Computed values

Zr$_2$MoO$_6$ (P$\bar{1}$) was studied in HSE (remark: the magnetic order is undecided), where its net magnetization equals 0.00 μB/atom.

Hf$_3$GeN (Cmcm) was studied in GGA-PBEsol, where its ρ equals 13.06 g cm⁻³, its energy above the convex hull of competing phases equals -31 meV atom⁻¹ and its total density of states (TDOS) at E$_F$ equals 0.40 per eV per atom.

BiGe$_2$Te$_4$ (C2/m) was studied in a learned potential, on slabs that it relaxed and DFT didn't, where its weighted surface energy ⟨γ⟩ from the Wulff construction (slabs optimised with an ML potential, not with DFT) equals 0.33 J/m², its area fraction of the dominant facet family in the Wulff shape (MLIP-relaxed slabs, no DFT relaxation) equals 27 %, its flatness of the Wulff polyhedron based on surface slabs relaxed only with a machine-learned force field equals 1.249, its Wulff shape elongation (MLIP-relaxed slabs, no DFT relaxation) equals 1.06 and its sphericity Ψ of the Wulff construction from slabs optimized with a machine-learned interatomic potential and not with DFT equals 0.94.

Within r²SCAN, BaSn(AsO$_4$)$_2$ (C2/m) is found to have a ΔE$_f$ of -1.92 eV per atom.

A (112) slab of SmNi2Sb2 (P4/nmm) (no spin) was studied in r²SCAN, where its workfunction equals 4.16 eV.

Rb16Li8Al8H47F (P1) was studied in r²SCANh, where its atomic volume equals 14.5 Å^3/atom.

Within r²SCAN, a (111)-oriented surface of radium difluoride (Fm$\bar{3}$m) is found to have an ionization energy of 7.34 eV.

Within r²SCAN, against HSE06's band edges, interstitial H in BaGe2O5 (Cmce) is found to have a defect formation energy of the +1 hydrogen interstitial at the valence band edge with respect to gaseous H$_2$ of -2.41 eV.

Within r²SCAN, Na$_5$Hg$_2$ (Ibam) is found to have a ΔE$_f$ of -0.17 eV per atom. When Na5Hg2 (phase not stated) is measured, the formation enthalpy is -93.8 kJ/mol.

A (010)-oriented surface of CuRhS$_4$ (P2$_1$/c) was studied in r²SCAN, where its r²SCAN adsorption energy of H equals -0.48 eV.

Within r²SCAN, Zr3C2H (P-3m1) (no spin) is found to have an atomic volume of 13.0 Å^3/atom.

IrCu (P4/nmm) was studied in r²SCAN, where its ρ equals 16.40 g cm⁻³, its energy above the convex hull of competing phases equals 55 meV atom⁻¹, its E$_{coh}$ equals 5.44 eV per atom and its total density of states (TDOS) at E$_F$ equals 0.66 per eV per atom.

Within r²SCAN+rVV10, CeCoSb$_2$ (P4/nmm) is found to have a ρ of 8.04 g cm⁻³, an energy above the convex hull of competing phases of 42 meV atom⁻¹, an E$_{coh}$ of 4.42 eV per atom and a total density of states (TDOS) at E$_F$ of 0.96 per eV per atom.

Within r²SCAN, Li$_2$ZnSnTe$_4$ (I$\bar{4}$2m) (face: (0 0 1)) (remark: with most of the surface rearranged) is found to have a Wulff-averaged surface energy of 0.34 J/m², a relative area of the most exposed facet family in the Wulff construction of 36 %, an ECS flatness of 1.01, an elongation of the crystal's equilibrium form of 1, a sphericity of the Wulff shape of 0.96 and an E$_f$ of a 5 nm nanoparticle of -0.577 eV per atom.

Within HSE, ordered GaSb$_{0.125}$As$_{0.875}$ (F$\bar{4}$3m) is found to have an atomic volume of 23.7 Å^3/atom.

Sm$_2$Ni$_2$Hg (Cmmm) was studied in r²SCAN, where its ρ equals 9.87 g cm⁻³, its energy above the convex hull of competing phases equals -25 meV atom⁻¹ and its total density of states (TDOS) at E$_F$ equals 0.67 per eV per atom.

B on the Ge site in chalcopyrite magnesium germanium diarsenide was studied in derived from HSE06, and from the study of a defect (r²SCAN, against HSE06's band edges, with one trapped carrier's self-interaction removed), where its defect formation energy of ionised boron at the valence band edge equals 2.00 eV.

Within HSE, cesium arsenic bromide (P$\bar{3}$m1) is found to have a calculated smallest direct band-gap energy E$_g$,dir of 2.55 eV.

Within r²SCANh, Y$_7$TiNb$_8$O$_{32}$ (C2) is found to have an atomic volume of 12.0 Å^3/atom.

Mn$_3$ReO$_6$ (Pc) was studied in r²SCAN (remark: the magnetic order is undecided), where its net magnetization equals 0.40 μB/atom.

Within r²SCAN+rVV10, La$_4$Ru (I4$_1$/amd) is found to have a G of 16 GPa and an elastic modulus of 41 GPa.

Within r²SCAN, Pt$_2$ZnAl (P4/mmm) is found to have a ΔE$_f$ of -0.86 eV per atom.

RbScBr$_3$ (P6$_3$/mmc) was studied in r²SCAN+rVV10, where its atomic volume equals 30.9 Å^3/atom.

clinopyroxene magnesium metagermanate was studied in r²SCAN (on a learned potential's structures, which DFT didn't relax again where its forces were small, with any size correction from that potential's own relaxations) (remark: here with no correction for the supercell's size), where its 3D percolation barrier for vacancy-mediated O migration equals 2.14 eV.

Within HSE06+D3, SbAsSe3 (P21/c) is found to have a ΔE$_f$ of -0.18 eV per atom.

Sc7GaAl24N32 (Cmm2) was studied in r²SCANh, where its ΔE$_f$ equals -1.56 eV per atom.

Within r²SCAN, a (310)-oriented surface of NbNi$_4$ (I4/m) (no spin) is found to have a workfunction of 4.56 eV.

Within the study of a defect in DD-RSH-CAM (with r²SCAN+rVV10's lattice and size correction), Mg on the Ga site in defect chalcopyrite zinc selenogallate is found to have an E$_C$ − E$_D$ (DD-RSH-CAM) of 2.52 eV, an acceptor charge transition level (CTL) of the defect above E$_V$ in DD-RSH-CAM of 0.55 eV and a depth of the deepest CTL from the closest band edge (DD-RSH-CAM functional) of 0.55 eV.

ZrAuIn (P$\bar{6}$2m) was studied in r²SCAN+rVV10, where its G equals 45 GPa and its elastic modulus equals 122 GPa.

Hf2TiN2 (C2/m) was studied in r²SCAN, where its bulk modulus B$_0$ equals 218 GPa.

SbTeSe$_4$ (P2/m) was studied in r²SCAN+D4, where its G equals 14 GPa and its elastic modulus equals 37 GPa.

SrMgHf$_7$O$_{16}$ (P1) was studied in PBE0 (remark: without LO-TO splitting), where its highest-frequency Γ mode without LO–TO splitting equals 817 cm-1.